Calculated properties

crystal	space group	theory	remark	formation energy per atom [eV/atom]
Al6FeSi2	P-62m	BEEF-vdW	doubtful: it includes the strain energy of another functional's geometry	-0.1
PtCu5Ni	P1	PET-OMat-S (machine-learned potential)	-	-0.1
Y6Ag4AlGa	C2/m	vdW-DF3-opt2	doubtful: it includes the strain energy of another functional's geometry	-0.4
Fr3LuS6Y2	C2/m	r2SCAN	-	-2.1
CaLa4Au5	P4/mmm	PET-OMAD-S (machine-learned potential)	-	-0.8
Zr2IrCo	Cmcm	BEEF-vdW	-	-0.6
AuBaBiSe3	P21/m	HSE06	doubtful: it includes the strain energy of another functional's geometry	-0.9
AlGeNi	F-43m	r2SCAN	-	-0.4
GeN4O2SnTi8	Imm2	OFR2	doubtful: it includes the strain energy of another functional's geometry	-1.8
AlAu2InTe4	I-42m	r2SCAN+SOC	-	-0.3
Ag5CaLa4	P4/mmm	r2SCAN	-	-0.3
GaLa2Pd4Pt2	C2/m	LDA	doubtful: it includes the strain energy of another functional's geometry	-0.8
Nb4S2Se2Ta	C2/m	r2SCAN	-	-0.9
Ti3CrRu4	P4/mmm	PBEsol	-	-0.5
gadolinium orthoniobate	I41/amd	SevenNet-0 (machine-learned potential)	-	-3.0
AgBC4N4	P-43m	PET-MAD-S 1.6 (machine-learned potential)	-	0.2